With DFT-r2SCAN, we obtain for Hf3Mn2Pd (P4/mmm, no. 123) ((110) in-plane biaxial strain of -1%) a lattice strain Δd/d_0 of the (110) planes of 0.895 %.
Calculations on CoNiIn12 (I4/mmm) (-0.75% biaxial strain in the (110) plane) with DFT-r2SCAN yield a lattice strain Δd/d_0 of the (110) planes of 0.556 %.
With DFT-r2SCAN, we obtain for InSe (I4/mmm, no. 139) ((110) in-plane biaxial strain of -2%) a lattice strain Δd/d_0 of the (110) planes of 1.064 %.